VHSe2 in R3m | r2SCAN+rVV10 | closest V–H contact distance 1.87 Å | closest H–Se contact distance 2.51 Å | closest V–Se contact distance 2.51 Å
Ba5Ta2O9(O2) in C2/c | r2SCAN + SOC | r2SCAN gap with SOC 3.52 eV